DFT results

Mg3Pt2Zn2 [C2/m]
functional: r2SCAN
interband ε2 (3 eV): 8.2
interband ε2 (5 eV): 5.0

Ti3NbAu2C2 [P3m1]
functional: r2SCAN
interband ε2 (3 eV): 13
interband ε2 (5 eV): 11

Ta4SiC2As [P-6m2]
functional: r2SCAN
interband ε2 (3 eV): 16
interband ε2 (5 eV): 11

Hf6Cu7Zn16 [Fm-3m]
functional: r2SCAN
interband ε2 (3 eV): 10
interband ε2 (5 eV): 9.7

Hf3Rh2Ir [P-3m1]
functional: r2SCAN
interband ε2 (0.5 eV): 101
interband ε2 (0.75 eV): 43
interband ε2 (1 eV): 20
interband ε2 (1.25 eV): 15
interband ε2 (1.5 eV): 13
interband ε2 (2 eV): 7.0

Y3ZnGa2 [P-3m1]
functional: r2SCAN
interband ε2 (3 eV): 15
interband ε2 (5 eV): 5.8

Hf2Mo3Al4 [Fmmm]
functional: r2SCAN
interband ε2 (3 eV): 20
interband ε2 (5 eV): 11

Pd3Te2Se2 [C2/m]
functional: r2SCAN
interband ε2 (3 eV): 4.9
interband ε2 (5 eV): 4.5

La2TaRh3Ge4 [P-4m2]
functional: r2SCAN
interband ε2 (0.5 eV): 46
interband ε2 (0.75 eV): 33
interband ε2 (1 eV): 27
interband ε2 (1.25 eV): 28
interband ε2 (1.5 eV): 25
interband ε2 (2 eV): 15

Mg2Pd4Ga3 [C2/m]
functional: r2SCAN
interband ε2 (0.5 eV): 69
interband ε2 (0.75 eV): 41
interband ε2 (1 eV): 29
interband ε2 (1.25 eV): 20
interband ε2 (1.5 eV): 15
interband ε2 (2 eV): 9.6

YZnIn [P-6m2]
functional: r2SCAN
interband ε2 (3 eV): 14
interband ε2 (5 eV): 7.3

ZnPt2Se3 [P-3m1]
functional: r2SCAN
interband ε2 (3 eV): 16
interband ε2 (5 eV): 8.1